Simulation summary

BeCu2Br2Cl2 (space group Fmm2) was studied in PET-OMat-S+D3(BJ) (machine-learned potential), where its transverse elastic wave velocity in the polycrystal equals 1.738 km/s and its ΘD (elastic) equals 210.4 K.
Within DFT-LDA, AlPS2Se2 (space group C2) is found to have a transverse elastic wave velocity in the polycrystal of 2.255 km/s and a ΘD (elastic) of 263.2 K.
Within PET-OMat-S (machine-learned potential), ordered Zn0.25Cd0.25Hg0.5Se0.25Te0.75 (space group Pmm2) is found to have a transverse elastic wave velocity in the polycrystal of 1.528 km/s and a ΘD (elastic) of 158.5 K.
Within EAM (force field), Al4Cu2NiCoPt2 (space group Cm) is found to have a transverse elastic wave velocity in the polycrystal of 2.128 km/s and a ΘD (elastic) of 291.0 K.
Within DFT (PBEsol), LaIn4AgS8 (space group R3m) is found to have a transverse elastic wave velocity in the polycrystal of 1.718 km/s and a ΘD (elastic) of 201.2 K.
MgBiS2I (space group C2/m) was studied in HSE06 hybrid DFT, where its transverse elastic wave velocity in the polycrystal equals 2.042 km/s and its ΘD (elastic) equals 227.5 K.
Within DFT (PBEsol), ordered Zr0.75Ti0.25AgIn (space group P-43m) is found to have a transverse elastic wave velocity in the polycrystal of 2.242 km/s and a ΘD (elastic) of 268.7 K.
ordered Sn0.5Ge0.25Si0.25O2 (space group Imm2) was studied in DFT (PBEsol), where its transverse elastic wave velocity in the polycrystal equals 3.970 km/s and its ΘD (elastic) equals 604.4 K.
Within PET-MAD-S 1.6+D3(BJ) (machine-learned potential), MgAs3P (space group Pc) is found to have a transverse elastic wave velocity in the polycrystal of 2.837 km/s and a ΘD (elastic) of 334.9 K.
intermetallic Ta4W4TiRu (space group P-1) was studied in PET-OMat-S (machine-learned potential), where its transverse elastic wave velocity in the polycrystal equals 2.273 km/s and its ΘD (elastic) equals 297.4 K.
intermetallic V3Co6ZnGa2 (space group Immm) was studied in PET-OMat-S (machine-learned potential), where its transverse elastic wave velocity in the polycrystal equals 3.454 km/s and its ΘD (elastic) equals 502.7 K.
Within PET-OMat-S (machine-learned potential), intermetallic Sc6Ni2PdZn3 (space group Cmmm) is found to have a transverse elastic wave velocity in the polycrystal of 2.752 km/s and a ΘD (elastic) of 350.8 K.
Within DFT (PBEsol), In3BP4 (space group Pmm2) is found to have a transverse elastic wave velocity in the polycrystal of 2.896 km/s and a ΘD (elastic) of 347.1 K.
Within DFT (PBEsol), MnRb2GeS4 (space group I-42m) is found to have a transverse elastic wave velocity in the polycrystal of 1.991 km/s and a ΘD (elastic) of 226.6 K.
Within PET-OMat-S (machine-learned potential), ordered Sr0.5Ca1.5Ag3In (space group Pm) is found to have a transverse elastic wave velocity in the polycrystal of 1.532 km/s and a ΘD (elastic) of 174.7 K.
Within r2SCAN meta-GGA, sodium iron oxide (NaFeO3) (space group R-3c) (remark: not the ground state) is found to have a transverse elastic wave velocity in the polycrystal of 3.952 km/s and a ΘD (elastic) of 621.9 K.